formula, space group, system, functional, remark, result
CaCu5, "P6/mmm, #191", -, r²SCAN, not checked against measurements, ballistic conductance per unit area across the (0001) plane 0.926 ×10¹⁵ S/m²; ballistic conductance per unit area across the (10-10) plane 0.642 ×10¹⁵ S/m²; ballistic conductance per unit area across the (11-20) plane 0.662 ×10¹⁵ S/m²; ballistic conductance per unit area across the (10-11) plane 0.869 ×10¹⁵ S/m²; orientation-averaged ballistic conductance per unit area 0.775 ×10¹⁵ S/m²
orthorhombic PtGe, -, "r2SCAN cell and atomic positions, with c > a > b", HSE06, -, ballistic conductance per unit area across the (001) plane 0.376 ×10¹⁵ S/m²; ballistic conductance per unit area across the (100) plane 0.396 ×10¹⁵ S/m²; ballistic conductance per unit area across the (010) plane 0.435 ×10¹⁵ S/m²; ballistic conductance per unit area across the (110) plane 0.438 ×10¹⁵ S/m²; ballistic conductance per unit area across the (101) plane 0.409 ×10¹⁵ S/m²; ballistic conductance per unit area across the (011) plane 0.429 ×10¹⁵ S/m²
YPtAs, "P6_3/mmc, #194", at the r2SCAN equilibrium geometry, r2SCAN with spin–orbit coupling, -, ballistic conductance per unit area across the (0001) plane 0.284 ×10¹⁵ S/m²; ballistic conductance per unit area across the (10-10) plane 0.195 ×10¹⁵ S/m²; ballistic conductance per unit area across the (11-20) plane 0.188 ×10¹⁵ S/m²; ballistic conductance per unit area across the (10-11) plane 0.206 ×10¹⁵ S/m²
A15 Mo3Ga, Pm-3n, r2SCAN structure, HSE06, -, ballistic conductance per unit area across the (001) plane 0.619 ×10¹⁵ S/m²; ballistic conductance per unit area across the (110) plane 0.548 ×10¹⁵ S/m²; ballistic conductance per unit area across the (111) plane 0.553 ×10¹⁵ S/m²
Cs, "Fm-3m, #225", at the r2SCAN equilibrium geometry, GGA-PBEsol, -, ballistic conductance per unit area across the (001) plane 0.227 ×10¹⁵ S/m²; ballistic conductance per unit area across the (110) plane 0.241 ×10¹⁵ S/m²; ballistic conductance per unit area across the (111) plane 0.235 ×10¹⁵ S/m²
YPdSn, Pnma, "r2SCAN structure, axes b < a < c", r2SCAN with spin–orbit coupling, -, ballistic conductance per unit area across the (001) plane 0.312 ×10¹⁵ S/m²; ballistic conductance per unit area across the (100) plane 0.372 ×10¹⁵ S/m²; ballistic conductance per unit area across the (010) plane 0.465 ×10¹⁵ S/m²; ballistic conductance per unit area across the (110) plane 0.437 ×10¹⁵ S/m²; ballistic conductance per unit area across the (101) plane 0.357 ×10¹⁵ S/m²; ballistic conductance per unit area across the (011) plane 0.436 ×10¹⁵ S/m²
BaMg2Ge2, "I4/mmm, #139", at the r2SCAN equilibrium geometry, r2SCAN with spin–orbit coupling, -, ballistic conductance per unit area across the (001) plane 0.119 ×10¹⁵ S/m²; ballistic conductance per unit area across the (100) plane 0.112 ×10¹⁵ S/m²; ballistic conductance per unit area across the (110) plane 0.118 ×10¹⁵ S/m²; ballistic conductance per unit area across the (101) plane 0.115 ×10¹⁵ S/m²; ballistic conductance per unit area across the (111) plane 0.119 ×10¹⁵ S/m²
CaHgSn, P63mc, r2SCAN structure, r2SCAN with spin–orbit coupling, -, ballistic conductance per unit area across the (0001) plane 0.0454 ×10¹⁵ S/m²; ballistic conductance per unit area across the (10-10) plane 0.0728 ×10¹⁵ S/m²; ballistic conductance per unit area across the (11-20) plane 0.0734 ×10¹⁵ S/m²; ballistic conductance per unit area across the (10-11) plane 0.0684 ×10¹⁵ S/m²
HfPdSi, Pnma, "r2SCAN structure, axes b < a < c", HSE06, "its Fermi surface is small, so slight doping could change this greatly", ballistic conductance per unit area across the (111) plane 0.0477 ×10¹⁵ S/m²
CsCl-type ScAl, -, -, GGA-PBEsol, not checked against measurements, ballistic conductance per unit area across the (001) plane 0.371 ×10¹⁵ S/m²; ballistic conductance per unit area across the (110) plane 0.381 ×10¹⁵ S/m²; ballistic conductance per unit area across the (111) plane 0.375 ×10¹⁵ S/m²; orientation-averaged ballistic conductance per unit area 0.377 ×10¹⁵ S/m²
La4Al5Br2, "Cmmm, #65", "relaxed using the r2SCAN functional, c the shortest axis and b the longest", r²SCAN, -, ballistic conductance per unit area across the (111) plane 0.188 ×10¹⁵ S/m²
CaCu2Si2, "I4/mmm, #139", -, HSE06, not checked against measurements, ballistic conductance per unit area across the (001) plane 0.672 ×10¹⁵ S/m²; ballistic conductance per unit area across the (100) plane 0.559 ×10¹⁵ S/m²; ballistic conductance per unit area across the (110) plane 0.554 ×10¹⁵ S/m²; ballistic conductance per unit area across the (101) plane 0.586 ×10¹⁵ S/m²; ballistic conductance per unit area across the (111) plane 0.568 ×10¹⁵ S/m²; orientation-averaged ballistic conductance per unit area 0.605 ×10¹⁵ S/m²
CaIr3Si7, R-3c, r2SCAN structure, r²SCAN, -, ballistic conductance per unit area across the (0001) plane 0.185 ×10¹⁵ S/m²; ballistic conductance per unit area across the (10-10) plane 0.263 ×10¹⁵ S/m²; ballistic conductance per unit area across the (11-20) plane 0.266 ×10¹⁵ S/m²; ballistic conductance per unit area across the (10-11) plane 0.255 ×10¹⁵ S/m²
ScRuGe, P-62m, r2SCAN structure, HSE06, -, ballistic conductance per unit area across the (0001) plane 0.416 ×10¹⁵ S/m²; ballistic conductance per unit area across the (10-10) plane 0.0430 ×10¹⁵ S/m²; ballistic conductance per unit area across the (11-20) plane 0.0438 ×10¹⁵ S/m²; ballistic conductance per unit area across the (10-11) plane 0.361 ×10¹⁵ S/m²
C14 LaOs2, -, at the r2SCAN equilibrium geometry, r²SCAN, -, ballistic conductance per unit area across the (0001) plane 0.525 ×10¹⁵ S/m²; ballistic conductance per unit area across the (10-10) plane 0.606 ×10¹⁵ S/m²; ballistic conductance per unit area across the (11-20) plane 0.615 ×10¹⁵ S/m²; ballistic conductance per unit area across the (10-11) plane 0.625 ×10¹⁵ S/m²
B2 LaAg, -, at the r2SCAN equilibrium geometry, r²SCAN, the lattice has imaginary phonons at 295 K in one or more functionals, ballistic conductance per unit area across the (001) plane 0.576 ×10¹⁵ S/m²; ballistic conductance per unit area across the (110) plane 0.620 ×10¹⁵ S/m²; ballistic conductance per unit area across the (111) plane 0.647 ×10¹⁵ S/m²
2H Cu3Al martensite, -, a < b setting, TASK, not checked against measurements, ballistic conductance per unit area across the (111) plane 0.972 ×10¹⁵ S/m²; orientation-averaged ballistic conductance per unit area 0.966 ×10¹⁵ S/m²
TiSnSb, "Fddd, #70", r2SCAN-optimized geometry with lattice parameters a < b < c, LAK, -, ballistic conductance per unit area across the (001) plane 0.292 ×10¹⁵ S/m²; ballistic conductance per unit area across the (100) plane 0.365 ×10¹⁵ S/m²; ballistic conductance per unit area across the (010) plane 0.376 ×10¹⁵ S/m²; ballistic conductance per unit area across the (110) plane 0.377 ×10¹⁵ S/m²; ballistic conductance per unit area across the (101) plane 0.363 ×10¹⁵ S/m²; ballistic conductance per unit area across the (011) plane 0.369 ×10¹⁵ S/m²
YPt2Si, "Pnma, #62", "r2SCAN-optimized geometry, lattice parameters a > b > c", r2SCAN with spin–orbit coupling, -, ballistic conductance per unit area across the (001) plane 0.308 ×10¹⁵ S/m²; ballistic conductance per unit area across the (100) plane 0.211 ×10¹⁵ S/m²; ballistic conductance per unit area across the (010) plane 0.325 ×10¹⁵ S/m²; ballistic conductance per unit area across the (110) plane 0.266 ×10¹⁵ S/m²; ballistic conductance per unit area across the (101) plane 0.281 ×10¹⁵ S/m²; ballistic conductance per unit area across the (011) plane 0.305 ×10¹⁵ S/m²
V2P, Pnma, "r2SCAN structure, axes b < a < c", GGA-PBEsol, -, ballistic conductance per unit area across the (111) plane 0.615 ×10¹⁵ S/m²
LuAu2, "I4/mmm, #139", at the r2SCAN equilibrium geometry, r²SCAN, -, ballistic conductance per unit area across the (001) plane 0.491 ×10¹⁵ S/m²; ballistic conductance per unit area across the (100) plane 0.449 ×10¹⁵ S/m²; ballistic conductance per unit area across the (110) plane 0.478 ×10¹⁵ S/m²; ballistic conductance per unit area across the (101) plane 0.474 ×10¹⁵ S/m²; ballistic conductance per unit area across the (111) plane 0.478 ×10¹⁵ S/m²
La3Sn7, "Cmmm, #65", r2SCAN-optimized geometry with lattice parameters a < c < b, LAK, -, ballistic conductance per unit area across the (111) plane 0.327 ×10¹⁵ S/m²
PbNbS2, "P6_3/mmc, #194", at the r2SCAN equilibrium geometry, r²SCAN, -, ballistic conductance per unit area across the (0001) plane 0.134 ×10¹⁵ S/m²; ballistic conductance per unit area across the (10-10) plane 0.362 ×10¹⁵ S/m²; ballistic conductance per unit area across the (11-20) plane 0.344 ×10¹⁵ S/m²; ballistic conductance per unit area across the (10-11) plane 0.365 ×10¹⁵ S/m²
stannite Cu2ZnGeTe4, -, at the r2SCAN equilibrium geometry, GGA-PBEsol, "without dispersion, so weakly bound layers or chains may lie too far apart; its Fermi surface is small, so slight doping could change this greatly; it has a gap, or nearly one, in some functional, so may be no metal", ballistic conductance per unit area across the (001) plane 0.0383 ×10¹⁵ S/m²; ballistic conductance per unit area across the (100) plane 0.0406 ×10¹⁵ S/m²; ballistic conductance per unit area across the (110) plane 0.0407 ×10¹⁵ S/m²; ballistic conductance per unit area across the (101) plane 0.0407 ×10¹⁵ S/m²; ballistic conductance per unit area across the (111) plane 0.0406 ×10¹⁵ S/m²